Calculated properties

wurtzite AlN (P63mc), Zn_{Al}-Zn_{Al} associate, charge -1, spin 1/2, about Cs symmetry, nucleus: Al with 4 N at 1.87 to 1.91 Å, 4.36 Å from the atom with the most spin, mean of 2 alike
functional: r2SCAN on HSE06 geometries
remark: the isotropic part lacks core polarization
isotropic ²⁷Al hyperfine coupling a: -5.08 MHz
axial ²⁷Al hyperfine coupling b (A∥ = a + 2b): 0.57 MHz

alpha-Al2O3, O_{i}-Ga_{Al} associate, charge -1, spin 1/2, about C1 symmetry, nucleus: Al with 6 O at 1.83 to 2.05 Å, 1.85 Å from the atom with the most spin
functional: HSE06
remark: this charge is never the stable one; the isotropic part lacks core polarization
isotropic ²⁷Al hyperfine coupling a: -13.2 MHz
axial ²⁷Al hyperfine coupling b (A∥ = a + 2b): 0.78 MHz